Relaxed structures from a DFT study of these cases:
- a Ga dangling bond (backed by three N) with Si in place of the Ga near the interface of SiO2 on the polar faces of Al0.25Ga0.75N
- a Ga dangling bond (backed by three N) near the interface of SiO2 on the polar faces of Al0.25Ga0.75N

They can include metastable forms and reference structures, such as a clean host or a free molecule. Learned potentials proposed many of the starting structures, and made any amorphous part.

A periodic cell (Al20Ga58H5N75O73Si34, charge -1, net moment 1 μB), relaxed in r2SCAN:
265
Lattice="11.4786 0 0 -0.4415 11.4701 0 0.8757 -0.6175 24.9292" pbc="T T T"
N 2.249 8.83 0.408
N 8.445 7.17 0.471
N 9.348 4.144 0.645
N 5.376 7.913 0.648
N 4.569 11.043 0.554
N 6.192 4.88 0.711
N 3.245 5.704 0.679
N 0.107 6.433 0.658
N 1.817 0.398 0.83
N 7.168 1.889 0.833
N 0.981 3.38 0.81
N 10.702 9.549 0.802
N 7.727 10.306 0.798
N 10.319 1.125 0.894
N 4.077 2.686 0.928
Ga 7.979 5.393 1.225
Ga 1.868 7.017 1.227
Ga 10.242 7.699 1.202
Ga 4.042 9.279 1.185
Al 0.997 10.05 1.25
Ga 6.737 0.069 1.319
Ga 3.685 0.834 1.275
Ga 11.1 4.685 1.3
Al 4.967 6.158 1.345
Ga 7.164 8.501 1.28
Al 0.538 1.644 1.428
Ga 8.954 2.38 1.371
Ga 2.729 3.965 1.398
Al 9.43 10.842 1.39
Ga 5.854 3.156 1.471
N 3.662 0.84 3.246
N 11.107 4.674 3.242
N 7.969 5.43 3.206
N 4.944 6.202 3.243
N 1.913 6.997 3.209
N 10.213 7.704 3.172
N 7.092 8.47 3.22
N 4.044 9.209 3.18
N 1.04 9.969 3.159
N 6.708 0.075 3.263
N 0.566 1.633 3.286
N 8.908 2.393 3.309
N 2.745 3.985 3.328
N 9.379 10.783 3.259
N 5.844 3.192 3.38
Ga 1.887 0.313 3.85
Ga 0.107 6.464 3.836
Ga 8.448 7.205 3.85
Al 5.357 7.971 3.838
Al 2.318 8.744 3.846
Ga 10.718 9.491 3.819
Ga 10.259 1.111 3.888
Ga 7.144 1.861 3.938
Ga 4.056 2.637 3.921
Ga 0.969 3.424 3.921
Ga 9.33 4.195 3.892
Al 6.252 4.96 3.896
Al 3.199 5.734 3.882
Ga 7.596 10.261 3.876
Ga 4.505 11.005 3.887
N 5.336 8.006 5.745
N 1.864 0.321 5.787
N 10.242 1.101 5.813
N 0.928 3.432 5.847
N 9.373 4.199 5.835
N 6.248 4.953 5.788
N 3.161 5.74 5.781
N 0.124 6.43 5.8
N 8.441 7.221 5.793
N 2.331 8.719 5.761
N 10.698 9.497 5.755
N 7.544 10.293 5.822
N 4.519 10.989 5.846
N 7.117 1.825 5.869
N 4.039 2.631 5.857
Al 6.685 0.07 6.445
Ga 0.539 1.605 6.437
Ga 8.909 2.38 6.429
Ga 2.714 3.946 6.446
Al 11.113 4.682 6.423
Al 1.86 6.973 6.4
Ga 10.228 7.719 6.381
Al 4.058 9.234 6.429
Ga 0.982 10.004 6.424
Ga 9.353 10.769 6.397
Ga 3.62 0.822 6.467
Ga 5.819 3.168 6.476
Ga 8.003 5.44 6.483
Ga 4.933 6.226 6.49
Ga 7.101 8.49 6.45
N 6.674 0.089 8.329
N 8.898 2.371 8.344
N 11.105 4.658 8.309
N 1.851 6.952 8.295
N 10.187 7.725 8.302
N 4.094 9.203 8.328
N 9.343 10.759 8.318
N 3.58 0.86 8.418
N 0.553 1.567 8.365
N 5.783 3.207 8.427
N 2.744 3.906 8.382
N 7.951 5.413 8.436
N 7.062 8.457 8.408
N 0.962 10.055 8.364
N 4.974 6.215 8.48
Ga 10.226 1.077 8.943
Ga 11.528 6.465 8.871
Al 1.829 0.319 9.026
Ga 7.128 1.88 8.999
Al 4.039 2.654 8.951
Ga 0.959 3.374 9.003
Ga 9.341 4.145 8.998
Ga 8.44 7.213 9.019
Ga 2.287 8.764 8.985
Ga 10.668 9.496 8.991
Ga 7.571 10.269 8.959
Ga 4.483 11.001 8.995
Al 6.24 4.93 9.13
Ga 3.176 5.685 9.053
Al 5.348 7.983 9.114
N 4.03 2.678 10.806
N 11.463 6.593 10.823
N 1.823 0.402 10.894
N 10.217 1.068 10.851
N 7.189 1.885 10.93
N 0.906 3.349 10.936
N 9.363 4.078 10.916
N 2.323 8.674 10.869
N 10.473 9.352 10.9
N 7.558 10.289 10.865
N 3.08 5.709 11.05
N 8.549 7.2 10.991
N 4.442 10.98 10.981
N 6.258 4.924 11.097
N 5.348 8.024 11.067
Al 1.768 7.008 11.25
Ga 3.59 0.886 11.27
Ga 6.671 0.104 11.51
Al 0.483 1.549 11.488
Al 8.94 2.326 11.533
Ga 11.116 4.686 11.489
Si 10.203 7.735 11.479
Ga 9.321 10.769 11.475
Ga 5.775 3.06 11.596
Ga 7.172 8.532 11.63
Ga 2.671 3.856 11.667
Ga 8.109 5.372 11.684
Al 3.92 9.234 11.654
Ga 4.899 6.221 11.794
Ga 0.929 9.954 12.203
O 5.323 2.143 13.136
O 11.665 1.204 13.154
O 9.177 2.16 13.245
H 2.72 3.693 13.184
O 11.433 5.263 13.183
O 6.884 -0.168 13.266
O 3.268 9.195 13.278
O 8.75 5.314 13.379
O 7.629 8.892 13.376
O 4.981 6.222 13.629
O 9.09 11.081 13.64
Si 10.25 1.161 13.912
Si 7.538 10.385 13.976
Si 10.158 5.311 14.167
Si 5.418 2.358 14.725
O 6.502 3.571 14.937
Si 3.261 9.199 14.894
Si 4.338 6.313 15.105
O 3.907 2.669 15.239
O 10.335 4.06 15.179
O 3.158 5.186 15.236
O 10.184 6.623 15.157
O 4.371 10.306 15.212
O 3.617 7.72 15.382
O 10.623 1.498 15.456
O 7.056 10.447 15.525
O 5.951 1.141 15.646
O 1.306 3.185 15.645
Si 2.833 3.714 15.827
O 1.905 9.523 15.771
Si 11.204 2.954 15.951
O 7.982 5.529 16.045
Si 5.584 11.031 15.955
Si 7.335 4.029 16.236
O 5.39 6.262 16.371
Si 9.114 6.684 16.356
O 8.718 8.26 16.595
O 10.955 9.718 16.722
O 8.388 2.926 16.776
Si 1.034 9.419 17.135
O 3.091 3.808 17.406
Si 9.518 9.409 17.429
O 10.856 3.059 17.547
O 6.258 4.113 17.46
O 5.315 10.696 17.503
Si 5.83 5.634 17.808
O 9.697 6.236 17.806
O 8.603 10.72 17.76
O 1.113 7.977 17.936
Si 9.328 2.934 18.108
O 1.559 10.562 18.194
O 7.131 6.248 18.613
Si 3.253 4.644 18.753
O 4.556 5.616 18.792
O 1.973 5.609 18.946
O 9.939 8.899 18.917
Si 5.581 -0.353 19.04
O 9.174 1.58 18.961
Si 8.665 5.771 18.973
Si 8.612 0.079 19.113
O 8.861 4.16 19.079
O 4.596 0.938 19.161
Si 1.503 7.118 19.274
O 7.053 0.138 19.465
Si 1.799 -0.339 19.706
O 3.46 3.477 19.838
O 4.62 9.783 19.841
O 2.161 1.226 19.89
O 2.736 7.895 19.974
Si 3.639 1.895 20.074
Si 10.093 9.83 20.24
O 11.319 10.866 20.155
O 11.752 6.879 20.336
O 9.099 6.475 20.355
O 8.806 10.778 20.395
Si 3.391 9.174 20.713
O 2.287 10.354 20.778
Si 10.365 7.125 21.122
O 10.254 8.718 21.382
O 4.316 1.915 21.536
O 5.742 -0.262 22.086
O 3.667 8.696 22.254
Si 5.218 1.153 22.606
O 10.202 6.468 22.639
O 6.158 8.618 23.122
O 5.32 4.164 23.201
O 1.555 7.296 23.183
O 10.142 1.898 23.343
O 8.752 4.098 23.331
O 11.472 4.221 23.254
O 2.721 4.699 23.297
O 6.423 1.92 23.379
O 7.401 6.247 23.361
O 8.159 -0.572 23.53
O 1.507 0.874 23.454
O 4.67 6.588 23.492
O 8.731 8.324 23.502
Si 2.672 8.384 23.516
Ga 5.976 10.347 23.509
Ga 1.149 5.561 23.634
O 1.947 9.855 23.623
O 10.297 10.352 23.596
O 4.089 0.639 23.733
Ga 6.992 3.71 23.701
Si 8.958 6.743 23.658
Ga 11.241 0.593 23.846
Si 10.172 3.443 23.757
Si 4.172 5.062 23.806
Si 6.137 7.216 23.8
Si 2.667 -0.067 24.001
Si 8.823 9.849 23.958
H 7.999 1.245 24.737
H 1.887 2.751 24.714
H 11.526 9.022 24.71
H 5.046 2.121 24.845

A periodic cell (Al20Ga58H5N75O73Si34, charge -1, net moment 1 μB), relaxed in r2SCAN:
265
Lattice="11.4786 0 0 -0.4415 11.4701 0 0.8757 -0.6175 24.9292" pbc="T T T"
N 2.257 8.833 0.413
N 8.452 7.174 0.475
N 9.356 4.148 0.649
N 4.577 11.048 0.557
N 6.2 4.884 0.715
N 3.254 5.708 0.684
N 0.115 6.437 0.662
N 5.384 7.918 0.652
N 1.826 0.403 0.836
N 7.176 1.894 0.838
N 0.989 3.385 0.814
N 10.71 9.554 0.807
N 7.735 10.311 0.803
N 10.327 1.129 0.898
N 4.086 2.691 0.93
Ga 7.987 5.398 1.23
Ga 1.876 7.021 1.231
Ga 10.25 7.703 1.205
Ga 4.051 9.284 1.189
Ga 6.745 0.074 1.323
Ga 3.695 0.839 1.279
Ga 11.108 4.69 1.304
Al 4.976 6.163 1.349
Ga 7.172 8.506 1.284
Al 1.005 10.055 1.254
Al 0.546 1.649 1.431
Ga 8.963 2.385 1.376
Ga 2.738 3.969 1.401
Al 9.438 10.847 1.396
Ga 5.863 3.161 1.476
N 11.117 4.679 3.246
N 7.979 5.436 3.21
N 4.955 6.208 3.247
N 1.923 7.002 3.213
N 10.222 7.71 3.175
N 7.103 8.476 3.224
N 4.055 9.215 3.185
N 1.05 9.974 3.163
N 6.717 0.081 3.268
N 3.673 0.846 3.251
N 0.575 1.639 3.29
N 8.917 2.399 3.314
N 2.755 3.99 3.331
N 9.388 10.788 3.265
N 5.854 3.198 3.385
Ga 0.115 6.47 3.84
Al 5.368 7.977 3.843
Al 2.329 8.749 3.847
Ga 10.726 9.495 3.822
Ga 1.896 0.32 3.851
Ga 10.268 1.117 3.892
Ga 7.153 1.866 3.944
Ga 4.066 2.644 3.926
Ga 0.979 3.43 3.923
Ga 9.339 4.202 3.897
Al 6.264 4.966 3.902
Al 3.209 5.739 3.885
Ga 8.458 7.211 3.857
Ga 7.604 10.266 3.882
Ga 4.516 11.011 3.892
N 1.876 0.33 5.79
N 10.253 1.108 5.818
N 0.939 3.439 5.85
N 9.382 4.207 5.839
N 6.262 4.961 5.795
N 3.173 5.745 5.783
N 0.133 6.437 5.803
N 8.454 7.229 5.798
N 5.35 8.012 5.751
N 2.344 8.724 5.762
N 10.707 9.503 5.758
N 7.553 10.299 5.828
N 7.127 1.831 5.875
N 4.052 2.638 5.864
N 4.53 10.995 5.854
Ga 0.548 1.615 6.436
Ga 8.919 2.39 6.432
Ga 2.725 3.954 6.45
Al 11.123 4.69 6.428
Al 1.87 6.976 6.399
Ga 10.239 7.724 6.395
Al 4.072 9.238 6.43
Ga 0.992 10.009 6.412
Ga 9.361 10.775 6.399
Al 6.698 0.076 6.453
Ga 3.634 0.83 6.466
Ga 5.833 3.178 6.482
Ga 8.017 5.452 6.497
Ga 4.945 6.232 6.495
Ga 7.116 8.494 6.464
N 6.684 0.095 8.341
N 8.908 2.379 8.347
N 11.118 4.66 8.308
N 1.866 6.958 8.291
N 10.204 7.736 8.315
N 4.106 9.206 8.336
N 9.351 10.765 8.32
N 3.593 0.868 8.425
N 0.567 1.573 8.368
N 5.795 3.217 8.436
N 2.755 3.915 8.387
N 7.969 5.429 8.447
N 7.077 8.463 8.42
N 0.977 10.061 8.354
N 4.987 6.223 8.485
Ga 10.233 1.084 8.941
Ga 0.057 6.469 8.905
Ga 2.296 8.758 8.946
Al 1.842 0.324 8.991
Ga 7.141 1.89 9.006
Al 4.051 2.665 8.951
Ga 0.968 3.384 9.007
Ga 9.354 4.156 9.003
Ga 10.675 9.5 8.99
Ga 7.582 10.271 8.967
Ga 4.496 11.004 9
Al 6.259 4.943 9.139
Ga 3.188 5.696 9.056
Ga 8.471 7.227 9.072
Al 5.367 7.987 9.122
N 10.224 1.083 10.847
N 4.028 2.679 10.809
N 11.496 6.565 10.829
N 1.828 0.344 10.893
N 7.199 1.894 10.937
N 0.927 3.325 10.943
N 9.376 4.09 10.918
N 2.282 8.707 10.859
N 10.602 9.42 10.93
N 7.586 10.288 10.877
N 8.587 7.249 11.024
N 4.45 10.98 10.994
N 6.274 4.935 11.104
N 3.099 5.733 11.052
N 5.336 8.037 11.076
Ga 3.615 0.893 11.28
Al 1.761 7 11.273
Ga 6.694 0.11 11.515
Al 0.48 1.542 11.493
Al 8.954 2.345 11.539
Ga 11.136 4.695 11.486
Ga 9.341 10.783 11.483
Ga 5.786 3.073 11.602
Ga 7.192 8.524 11.644
Ga 2.678 3.873 11.671
Ga 8.145 5.416 11.687
Al 3.918 9.24 11.67
Ga 0.938 9.972 11.744
Ga 4.916 6.225 11.803
Si 10.294 7.764 11.759
O 11.683 1.086 13.14
O 5.3 2.146 13.129
O 9.23 2.147 13.241
H 2.746 3.728 13.188
O 11.45 5.163 13.209
O 6.898 -0.113 13.275
O 3.169 9.196 13.259
O 8.751 5.278 13.391
O 7.535 8.901 13.408
O 4.969 6.218 13.639
O 9.081 11.057 13.658
Si 10.271 1.122 13.916
Si 7.511 10.396 13.992
Si 10.164 5.285 14.172
Si 5.396 2.369 14.72
O 6.496 3.567 14.928
Si 3.229 9.211 14.877
Si 4.328 6.326 15.114
O 4.346 10.331 15.138
O 3.887 2.699 15.22
O 10.303 4.04 15.206
O 10.197 6.588 15.175
O 3.134 5.214 15.258
O 3.626 7.747 15.372
O 10.652 1.478 15.451
O 7.016 10.466 15.539
O 5.906 1.153 15.655
O 1.292 3.198 15.652
Si 2.816 3.733 15.832
O 1.889 9.533 15.773
Si 5.534 11.04 15.941
Si 11.194 2.946 15.96
O 7.967 5.522 16.051
Si 7.324 4.021 16.233
O 5.373 6.271 16.384
Si 9.113 6.664 16.356
O 8.714 8.243 16.585
O 10.945 9.71 16.717
O 8.368 2.911 16.779
Si 1.02 9.419 17.139
O 3.087 3.8 17.41
O 6.239 4.107 17.45
Si 9.508 9.393 17.42
O 5.214 10.679 17.475
O 10.841 3.031 17.556
O 8.595 10.707 17.742
Si 5.817 5.626 17.813
O 9.685 6.224 17.815
O 1.108 7.977 17.937
Si 9.309 2.917 18.11
O 1.536 10.564 18.202
O 7.117 6.233 18.622
Si 3.239 4.637 18.758
O 4.546 5.602 18.802
O 1.958 5.604 18.938
O 9.927 8.888 18.91
Si 5.537 -0.362 19.017
O 9.148 1.562 18.961
Si 8.652 5.756 18.978
Si 8.586 0.06 19.091
O 8.845 4.144 19.081
O 4.568 0.938 19.159
Si 1.491 7.112 19.273
O 7.021 0.114 19.407
Si 1.771 -0.346 19.717
O 3.428 3.471 19.847
O 4.589 9.785 19.838
O 2.141 1.215 19.916
O 2.728 7.878 19.98
Si 3.618 1.891 20.084
Si 10.066 9.822 20.233
O 11.285 10.866 20.155
O 11.741 6.879 20.335
O 9.089 6.458 20.361
O 8.767 10.756 20.379
Si 3.37 9.165 20.715
O 2.251 10.331 20.785
Si 10.353 7.119 21.12
O 10.229 8.712 21.377
O 4.314 1.914 21.537
O 5.752 -0.257 22.084
O 3.664 8.696 22.254
Si 5.223 1.156 22.605
O 10.201 6.47 22.642
O 6.159 8.623 23.125
O 5.326 4.17 23.204
O 1.557 7.301 23.191
O 10.15 1.901 23.347
O 8.758 4.1 23.335
O 11.478 4.226 23.257
O 2.727 4.703 23.303
O 6.428 1.925 23.378
O 7.405 6.251 23.366
O 8.167 -0.567 23.534
O 1.516 0.878 23.46
O 4.674 6.593 23.497
O 8.733 8.327 23.512
Si 2.676 8.386 23.522
Ga 5.983 10.353 23.51
Ga 1.155 5.565 23.638
O 1.954 9.858 23.633
O 10.304 10.354 23.597
O 4.098 0.639 23.735
Ga 6.998 3.713 23.704
Si 8.961 6.746 23.664
Ga 11.249 0.595 23.85
Si 10.179 3.446 23.761
Si 4.179 5.066 23.811
Si 6.142 7.221 23.804
Si 2.675 -0.063 24.006
Si 8.83 9.853 23.963
H 8.007 1.25 24.742
H 1.895 2.756 24.718
H 11.533 9.027 24.715
H 5.057 2.125 24.848

A periodic cell (Al20Ga58H5N75O73Si34, charge +2), relaxed in HSE06:
265
Lattice="11.4786 0 0 -0.4415 11.4701 0 0.8757 -0.6175 24.9292" pbc="T T T"
N 8.494 7.162 0.499
N 2.304 8.824 0.468
N 4.623 11.051 0.605
N 9.404 4.145 0.712
N 3.294 5.705 0.742
N 0.162 6.434 0.731
N 5.42 7.919 0.706
N 6.238 4.88 0.768
N 1.885 0.403 0.89
N 7.223 1.892 0.89
N 1.034 3.382 0.873
N 10.756 9.547 0.869
N 7.782 10.306 0.875
N 10.37 1.122 0.956
N 4.133 2.682 0.972
Ga 10.291 7.697 1.235
Ga 4.094 9.289 1.217
Ga 3.747 0.835 1.316
Ga 11.155 4.686 1.348
Ga 8.026 5.395 1.251
Ga 1.923 7.022 1.272
Ga 7.218 8.495 1.305
Al 1.056 10.052 1.28
Ga 6.79 0.071 1.353
Ga 9.01 2.38 1.413
Ga 2.788 3.961 1.434
Al 5.018 6.161 1.384
Al 9.487 10.843 1.442
Al 0.593 1.642 1.464
Ga 5.907 3.158 1.51
N 10.274 7.707 3.236
N 4.107 9.216 3.235
N 1.103 9.971 3.217
N 6.772 0.077 3.316
N 3.728 0.843 3.302
N 0.628 1.632 3.336
N 11.17 4.678 3.309
N 8.034 5.437 3.259
N 5.004 6.206 3.294
N 1.971 7.001 3.278
N 7.159 8.469 3.27
N 9.446 10.781 3.328
N 8.972 2.393 3.368
N 5.908 3.192 3.43
N 2.808 3.985 3.378
Ga 1.952 0.318 3.868
Ga 10.325 1.115 3.919
Ga 4.121 2.641 3.945
Ga 1.033 3.422 3.944
Ga 9.389 4.196 3.919
Al 6.316 4.962 3.916
Al 3.262 5.735 3.908
Ga 0.168 6.468 3.866
Ga 8.509 7.208 3.885
Al 5.42 7.976 3.859
Al 2.387 8.747 3.878
Ga 10.786 9.49 3.85
Ga 7.656 10.262 3.899
Ga 4.572 11.008 3.914
Ga 7.208 1.859 3.966
N 1.939 0.329 5.832
N 6.32 4.958 5.825
N 3.232 5.74 5.825
N 5.411 8.012 5.786
N 2.405 8.726 5.825
N 10.776 9.501 5.83
N 10.321 1.101 5.871
N 7.189 1.826 5.915
N 4.111 2.635 5.898
N 0.996 3.426 5.889
N 9.439 4.197 5.885
N 0.186 6.437 5.88
N 8.52 7.232 5.868
N 7.618 10.297 5.877
N 4.595 10.996 5.896
Ga 8.978 2.377 6.445
Ga 2.78 3.942 6.449
Al 11.182 4.669 6.434
Al 1.938 6.971 6.407
Ga 10.302 7.729 6.41
Al 4.144 9.245 6.442
Ga 1.069 10.024 6.425
Ga 9.42 10.777 6.411
Al 6.759 0.075 6.473
Ga 3.699 0.829 6.472
Ga 0.618 1.606 6.465
Ga 5.891 3.17 6.478
Ga 8.073 5.436 6.488
Ga 5.008 6.233 6.489
Ga 7.164 8.502 6.466
N 11.183 4.645 8.344
N 1.937 6.951 8.34
N 6.759 0.089 8.383
N 3.668 0.867 8.443
N 0.648 1.558 8.428
N 8.979 2.362 8.381
N 5.862 3.211 8.447
N 2.804 3.903 8.399
N 10.277 7.757 8.438
N 4.178 9.217 8.372
N 1.071 10.079 8.43
N 9.429 10.756 8.376
N 8.031 5.419 8.471
N 5.057 6.231 8.503
N 7.126 8.47 8.461
Ga 0.148 6.428 8.824
Al 4.113 2.658 8.938
Ga 2.393 8.754 8.916
Ga 10.784 9.56 8.927
Ga 10.31 1.085 8.967
Ga 7.201 1.893 9.009
Ga 1.037 3.365 9.032
Ga 9.413 4.137 8.995
Ga 3.282 5.658 9.029
Ga 8.472 7.212 8.988
Ga 7.65 10.274 8.989
Ga 4.558 11.031 9.017
Al 1.959 0.357 9.052
Al 6.307 4.93 9.123
Al 5.415 7.989 9.14
N 4.077 2.714 10.782
N 11.559 6.601 10.84
N 10.308 1.041 10.877
N 9.434 4.072 10.915
N 2.373 8.675 10.859
N 7.699 10.269 10.908
N 1.975 0.346 11.01
N 7.254 1.897 10.965
N 0.969 3.305 10.994
N 3.167 5.71 11.02
N 8.684 7.271 11.025
N 4.528 11.007 11.015
N 6.325 4.935 11.092
Si 10.321 7.743 11.114
N 5.375 8.057 11.145
Al 1.871 6.961 11.174
N 10.789 9.397 11.21
Ga 6.786 0.101 11.509
Ga 3.807 0.986 11.514
Al 9.022 2.317 11.53
Al 0.543 1.506 11.559
Ga 5.82 3.062 11.582
Ga 11.159 4.617 11.552
Ga 9.398 10.797 11.616
Ga 2.744 3.871 11.664
Ga 8.161 5.337 11.659
Ga 7.217 8.564 11.692
Al 3.966 9.322 11.66
Ga 1.236 10.023 11.655
Ga 4.963 6.202 11.812
O 5.084 1.977 13.028
O 2.643 9.744 13.108
O 11.716 0.896 13.166
O 9.345 2.133 13.215
H 2.777 3.759 13.185
O 11.369 5.363 13.178
O 6.937 -0.136 13.265
O 8.709 5.289 13.349
O 7.609 8.889 13.439
O 4.986 6.051 13.622
O 9.082 11.038 13.707
Si 10.31 1.085 13.954
Si 7.499 10.377 14.048
Si 10.094 5.327 14.171
Si 5.228 2.286 14.645
O 3.282 7.712 14.588
O 6.399 3.433 14.739
Si 2.991 9.286 14.703
O 4.365 10.082 14.898
Si 4.136 6.37 14.961
O 3.761 2.733 15.145
O 10.256 4.062 15.14
O 10.063 6.657 15.109
O 2.998 5.236 15.212
O 5.654 1.024 15.539
O 10.634 1.5 15.467
O 6.902 10.442 15.548
O 1.189 3.229 15.654
Si 2.712 3.76 15.824
O 7.762 5.629 15.832
O 1.873 9.538 15.826
Si 5.364 10.924 15.859
Si 11.1 2.991 15.984
Si 7.134 4.116 16.032
O 5.032 6.603 16.321
Si 8.929 6.723 16.261
O 8.624 8.312 16.509
O 10.921 9.661 16.642
O 8.176 3.069 16.678
O 5.937 4.304 17.104
Si 0.959 9.396 17.185
O 4.878 10.586 17.345
O 2.976 3.821 17.387
Si 9.473 9.423 17.353
O 10.635 3.113 17.533
O 8.62 10.778 17.605
Si 5.588 5.787 17.653
O 9.464 6.205 17.694
O 1.073 7.938 17.919
Si 9.08 3.005 18.037
O 1.427 10.543 18.244
O 6.927 6.309 18.448
O 4.398 5.645 18.719
O 8.881 1.624 18.819
Si 3.135 4.625 18.76
O 9.87 8.943 18.847
Si 5.38 -0.444 18.908
Si 8.481 0.075 18.936
Si 8.435 5.808 18.889
O 8.584 4.198 19.023
O 1.834 5.554 18.994
O 6.909 -0.05 19.14
O 4.496 0.902 19.118
Si 1.385 7.079 19.289
Si 1.693 -0.364 19.772
O 3.405 3.437 19.804
O 4.465 9.741 19.793
O 2.108 1.185 19.965
O 2.615 7.829 20.012
Si 3.591 1.86 20.082
O 8.911 6.518 20.249
Si 9.949 9.866 20.188
O 8.673 10.837 20.247
O 11.204 10.868 20.204
O 11.576 6.923 20.279
Si 3.282 9.118 20.719
O 2.164 10.279 20.813
Si 10.174 7.146 21.047
O 10.006 8.735 21.32
O 4.339 1.893 21.51
O 5.801 -0.245 22.101
O 3.643 8.664 22.245
O 10.079 6.464 22.547
Si 5.244 1.163 22.605
O 5.363 4.206 23.244
O 6.143 8.632 23.19
O 11.475 4.286 23.315
O 1.572 7.3 23.27
O 6.428 1.943 23.397
O 10.204 1.913 23.414
O 8.786 4.111 23.423
O 2.761 4.685 23.374
O 7.392 6.247 23.413
O 1.55 0.865 23.542
Ga 6.026 10.372 23.528
O 8.211 -0.572 23.611
O 4.667 6.614 23.571
O 8.726 8.316 23.601
Si 2.715 8.368 23.558
O 4.133 0.643 23.749
Ga 7.021 3.714 23.733
Ga 1.204 5.562 23.692
Si 8.951 6.728 23.678
O 2.019 9.847 23.711
O 10.343 10.331 23.674
Si 10.213 3.458 23.818
Ga 11.281 0.581 23.892
Si 4.209 5.073 23.863
Si 6.147 7.227 23.854
Si 8.867 9.84 24.03
Si 2.725 -0.068 24.055
H 8.061 1.247 24.795
H 1.938 2.746 24.778
H 11.575 9.031 24.779
H 5.108 2.101 24.888
